Computed values

reaction Ru(CH2CHCHCH2)(PhEt)* → Ru(CH2CHCHCH2)* + PhEt* on Ru(10-15) precovered with 1.2 PhEt per nm², 1.69 nm² cell, PhEt: ethylbenzene / harmonic transition-state theory on rev-vdW-DF2 (remark: this method missed its lab check on clean surfaces' barriers; an adsorbate's ring lies on the surface, and has nearly left its metal; the barrier may be too high, as the path starts above the reactants' lowest state; the saddle has no imaginary mode on a rigid slab; may be too fast, as any rise to the separated fragments isn't counted) / log10(kf/s⁻¹) at 200 °C 1.8 / log10(kf/s⁻¹) at 300 °C 3.7 / log10(kf/s⁻¹) at 400 °C 5.0
aqueous conversion of [GeF(OH)(H2O)2] (seesaw, singlet) to [GeF(OH)(H2O)] (trigonal pyramidal, singlet), H₂O(l) used to balance the equation / PBE0-D3(BJ)/SMD//B3LYP-D4 with no outer waters (remark: not checked against measurements) / ΔG° at 25 °C -16.2 kJ/mol
amorphous Ga2O3, O atom (bonded to 3 Ga; 2.73 Å from the defect) at interstitial H (charge -1; as a hydroxyl; nearest metals Ga at 2.4 Å, Ga at 2.4 Å, Ga at 2.6 Å, Ga at 2.6 Å and Ga at 2.6 Å) / HSE06 on r2SCAN geometries (remark: such values missed their lab check; a learned potential made the glass; metals trap two of the electrons; includes a lasting rearrangement of the glass) / ¹⁷O quadrupolar coupling constant C_Q 5.91 MHz
Si-O bond-breaking step in wet etching of Ga silicate by aqueous HF plus H₃O⁺ (cluster model Si(OH)₃-OGa(OH)₂(H₂O)), explicit solvation by 3 extra waters, 1 molar etchant in preassociated form, associative channel / ωB97M-V/SMD//B3LYP-D4 (remark: this method missed its lab check; includes the metal's uptake of water; the metal may hold too few waters; forms with a further bridge, which can be much lower, were left out) / ΔE_elec of the adduct intermediate Int3 vs. separated reactants -108.8 kJ/mol / ΔE_elec of hydrogen-transfer TS4 relative to infinitely separated reactants -89.9 kJ/mol / ΔE(INT4, adduct) vs. separated reactants -141.6 kJ/mol / electronic energy of TS5 (Si–O bond cleavage) relative to the separated reactants -108.2 kJ/mol
Si-terminated bare CoSi₂(111) surface (outermost trilayer Si-Co-Si), Si atom (bonded to 4 I, and to Si of the surface) of intact adsorbed SiI4, coverage 0.91 × 10¹⁴ cm⁻² / PBEsol ΔSCF on r2SCAN+rVV10 geometries (remark: its lab check passed, but had no case like this; at best metastable, as a reacted form is lower) / binding energy of the Si 2p3/2 photoemission line (zero at the Fermi level, calibrated using one measured line) 100.94 eV / ΔBE(Si 2p3/2) vs. the substrate peak 1.36 eV
Ge, C at an interstitial site, at the measured lattice, charge +1, spin 1/2, about C2v symmetry, nucleus: Ge with 4 Ge at 2.43 to 2.45 Å, 7.04 Å from the atom with the most spin, mean of 4 alike / HSE06 / Voronoi spin population of the atom 0.004 electrons / Np↑ − Np↓ in the atom's PAW sphere 0.002 electrons
C on N's site with added H near the interface of pseudomorphic Al0.25Ga0.75N on GaN(0001), Al₀.₂₅Ga₀.₇₅N/GaN interface 1, gallium-polar (0001) orientation of the GaN, 4.2 Å into the GaN / HSE06 (remark: one site in one model; not checked against measurements) / energy gained by binding H, relative to interstitial H 5.3 Å into GaN, for EF at the GaN valence-band edge 0.24 eV / energy to release H into an interstitial site 5.3 Å into GaN, Fermi level mid-gap in GaN 1.18 eV / E_bind(H) w.r.t. H_i 5.3 Å into GaN, positive if bound, EF at CBM(GaN) 0.50 eV
a-GaZnO (Ga:Zn = 5:1), O atom (bonded to 3 Ga and 1 Zn; 3.74 Å from the defect) at interstitial H (charge -1; as H on metal; nearest metals Zn at 1.7 Å, Ga at 1.7 Å, Zn at 2.5 Å, Ga at 2.9 Å and Ga at 3.1 Å) / LAK on r2SCAN geometries (remark: such values missed their lab check; a learned potential made the glass; usually not the lowest form at this charge) / ¹⁷O quadrupolar coupling constant C_Q 3.40 MHz
bare (101̄0) face of AlN, surface Al atom (bonded to 3 N, and to C of the adsorbate; 0.1 Å above the adsorbate-free surface's top heavy atom) beside the adsorbed product of the step ZnEt2 → ZnEt* + Et*, coverage 1.08 × 10¹⁴ cm⁻² / HSE06 ΔSCF on r2SCAN+rVV10 geometries (remark: its lab check passed, but had no case like this; its calibration, in a metal, may not carry over; the product may have lower forms) / Al 2p3/2 binding energy (referenced to the vacuum level of the adsorbate-free surface, calibrated to one measured line) 77.43 eV
clean (110) facet of RuAl, ordered monolayer of the alcohol C12H26O (R-OH → RO* + ½ H2, R = dodecyl), areal density 3.19 nm⁻², 2-molecule supercell / r2SCAN+rVV10 on rev-vdW-DF2 geometries (remark: this kind of calculation missed its lab check; r2SCAN+rVV10's magnetism here may be an artefact; such changes were mostly too negative) / work function shift relative to the uncoated surface -1.69 eV
180°-twisted heterobilayer of MgCl₂ atop HfS₂ with the stacking sequence AbC AcB, stacking sequence read from the bottom up, capital letters denote anions, lattice-matched by strain / optB86b-vdW (remark: not checked against measurements) / VB edge position relative to E_vac on the upper side -6.402 eV / energy of the conduction band bottom with the top-side vacuum level set to zero -5.207 eV
interstitial H in amorphous In-Si-Zn oxide (In:Si:Zn = 3:1:2), 145-atom sample no. 3 / r2SCAN (remark: a learned potential made the glass; not checked against measurements) / ⟨E⟩ over all O sites minus E of the most stable configuration found, charge state +1 0.87 eV / SD of the energy over all O sites, q = +1 0.42 eV
aminated monoclinic HfO₂(001) with surface densities of 3.8 bridging NH₂/nm² and 3.8 bridging OH/nm², band of the antisymmetric N-H stretch of NH2 bonded to two Hf (3 modes per cell) at the reacting site before the step N-H* + HfCl4 → N-HfCl3* + HCl, A_cell = 1.1 nm² / PBEsol (remark: not checked against measurements) / IR intensity per cell from the dynamic dipole normal to the surface 5.6 km/mol
A-type La₂O₃, Sb incorporated on the La sublattice, charge -1, spin 1/2, about Cs symmetry, nucleus: O with 3 La at 2.28 to 2.33 Å, 3.02 Å from the atom with the most spin / HSE06 (remark: this charge is never the stable one; the sign means little, as η is near 1) / ¹⁷O quadrupolar coupling constant CQ 0.99 MHz / quadrupole asymmetry parameter 0.92
amorphous In-Zn oxide (In:Zn = 1:3), Zn atom (bonded to 4 O; to 5 O without the defect; 2.99 Å from the defect) at interstitial H (charge +1; as a hydroxyl; nearest metals Zn at 2.4 Å, In at 2.5 Å, Zn at 2.5 Å, In at 2.6 Å and Zn at 3.0 Å) / LAK on r2SCAN geometries (remark: such values missed their lab check; a learned potential made the glass) / zinc-67 quadrupolar coupling C_Q 23.5 MHz
4H-SiC (P63mc), B on Si's site next to Mg on Si's site, on the quasi-cubic site of Si and the quasi-cubic site of Si, net spin 1 μB at charge -2 and 0 μB at charge -3, in a metastable form at charge -3 / r2SCAN + one-dimensional multiphonon theory with HSE06 coupling (remark: the pair isn't bound at some charges; such values missed their lab check badly, and real capture can be far faster) / direct multiphonon-emission cross section for conduction-band electron capture at 300 K, q = -2 3.7e-20 cm²
reaction [Sr(SO₄)(H₂O)₇](aq) ⇌ [Sr(SO₄)(OH)(H₂O)₅]⁻(aq) + H₂O + H⁺(aq), ligand, in any protonation state: sulfate / r2SCAN-D4/SMD//B3LYP-D4 with no outer waters and a literature proton hydration energy (remark: the same calculation in ωB97M-V/SMD missed its lab check; the method's mean absolute error on like measurements is 4.0 log units) / pK_a at 25 °C 17.9
clean silicon (001) 2×1 surface under an equibiaxial in-plane strain of −3.0%, reaction Pb (adatom) + Si (top layer) → Pb (top layer) + Si (adatom) (incorporation of an adatom), lateral cell area of 2.22 nm² / rev-vdW-DF2//r2SCAN+rVV10 (remark: not checked against measurements) / incorporation energy, with negative values meaning that incorporation is favored 0.42 eV
H absorbed interstitially just under the Sc-terminated ScSi(010) surface, axes c < a < b, the most weakly bound atom of an adsorbed layer of 10.3 H atoms/nm² (6 per cell), with the others left on the surface, most stable site up to 2.15 Å deep / rev-vdW-DF2 / lowest of the three vibrational frequencies of H (host atoms fixed) 610 cm-1 / H vibrational frequency (second highest of three modes, frozen lattice) 1074 cm-1 / vibrational wavenumber of H in the frozen host (highest of its three modes) 1225 cm-1
RuSi (Pm3̄m), Fe incorporated on the Ru sublattice / r2SCAN (remark: not checked against measurements) / heat of solution of iron (references: bulk Fe and bulk Ru) 1.13 eV
reaction Ir(CH2CHCHCH2)(Cp)* → Ir(CH2CHCCH2)(Cp)* + H* on Ir(211) precovered with 7.7 NH per nm², lateral cell area: 1.82 nm² / harmonic transition-state theory on RPBE//rev-vdW-DF2 (remark: the barrier may be too high, as the path starts above the reactants' lowest state; any barrier to entering the layer is left out; may be too fast, as any rise to the separated fragments isn't counted) / common logarithm of the reaction probability per surface collision from the gas phase at 300 °C, layer blocking not included -21.1
monoclinic ZrO₂ (P2₁/c), Nb incorporated on the Zr sublattice neighboring Sc incorporated on the Zr sublattice, charge +1, spin 1/2, about C1 symmetry, nucleus: Zr with 7 O at 2.04 to 2.27 Å, 2.18 Å from the atom with the most spin / DD-PBE0 on HSE06 geometries (remark: a lower, rearranged state exists) / Voronoi spin population of the atom -0.013 electrons
the reaction Al(CH3O)(CH3)2* → Al(CH3O)(CH3)* + CH3* on Al-terminated D023-ZrAl3(110) / harmonic transition-state theory on rev-vdW-DF2 (remark: this method missed its lab check on barriers; no saddle, as the path falls straight to the products) / log10(kf/s⁻¹) at 200 °C 13.0 / log10(kf/s⁻¹) at 300 °C 13.1 / log10(kf/s⁻¹) at 400 °C 13.1 / log10 of the site-normalized backward rate constant in s⁻¹ at unit coverages, 300 °C 11.1 / log10 of the reaction probability per gas-surface collision at 300 °C 0.0
gaseous Cr(CO)4(SMe2), name: tetracarbonyl(dimethyl sulfide)chromium / r2SCAN-D4//ωB97X-D3(BJ) (remark: not checked against measurements) / electron affinity (vertical) 1.31 eV / electron affinity (adiabatic) 1.60 eV / anion vertical electron detachment energy (VEDE) 1.85 eV